First-principles data

MgO in Fm-3m, N on O's site next to Ti on Mg's site, charge 0, spin 1/2, about C4v symmetry, nucleus: Mg with 5 O at 2.09 to 2.14 Å and 1 N at 2.12 Å, 2.91 Å from the atom with the most spin, mean of 4 alike / PBEsol on HSE06 geometries / magnesium-25 quadrupole coupling constant eQV_zz/h: -4.93 MHz / integrated spin magnetization in the atom's Voronoi volume: 0.001 electrons